Calculated properties

Compound; Symmetry; Theory; Result
MgHgZn2Se4; I-42m; Boltzmann equation in r2SCAN+rVV10; "fractional contribution of intermode tunnelling to κph at room temperature from the phonon Boltzmann equation in r2SCAN 4.46 %; ratio of κL in the most conductive direction to that in the least conductive at room temperature (Boltzmann transport, r²SCAN) 1.31; lattice thermal conductivity along the least conductive direction at room temperature (BTE, r2SCAN) 1.97 W/m·K; mean relative phonon linewidth at room temperature (BTE, r2SCAN) 2.30 %; directionally averaged lattice thermal conductivity κL at room temperature from the r2SCAN phonon BTE 2.38 W/m·K"
Be3ZnSe4; P-43m; Boltzmann equation in r2SCAN; "fractional contribution of intermode tunnelling to κph at room temperature from the phonon Boltzmann equation in r2SCAN 0.64 %; ratio of κL in the most conductive direction to that in the least conductive at room temperature (Boltzmann transport, r²SCAN) 1.00; r2SCAN phonon thermal conductivity κph in the direction of poorest heat conduction at room temperature 28.8 W/m·K; mean relative phonon linewidth at room temperature (BTE, r2SCAN) 0.50 %; directionally averaged lattice thermal conductivity κL at room temperature from the r2SCAN phonon BTE 28.81 W/m·K"
rhombohedral aluminum carbide; R-3m; Boltzmann equation in r2SCAN; "fractional contribution of intermode tunnelling to κph at room temperature from the phonon Boltzmann equation in r2SCAN 1.19 %; ratio of κL in the most conductive direction to that in the least conductive at room temperature (Boltzmann transport, r²SCAN) 1.01; lattice thermal conductivity along the least conductive direction at room temperature (BTE, r2SCAN) 28.27 W/m·K; mean relative phonon linewidth at room temperature (BTE, r2SCAN) 1.21 %; avg. lattice thermal conductivity (LTC) at room temperature with the r2SCAN meta-GGA 28.46 W/m·K"
InZnAgTe3; Cm; Boltzmann equation in r2SCAN+rVV10; "fractional contribution of intermode tunnelling to κph at room temperature from the phonon Boltzmann equation in r2SCAN 3.00 %; ratio of κL in the most conductive direction to that in the least conductive at room temperature (Boltzmann transport, r²SCAN) 1.26; lattice thermal conductivity along the least conductive direction at room temperature (BTE, r2SCAN) 2.12 W/m·K; mean relative phonon linewidth at room temperature (BTE, r2SCAN) 2.90 %; mean phonon thermal conductivity κph at room temperature calculated using r2SCAN with van der Waals corrections 2.3 W/m·K"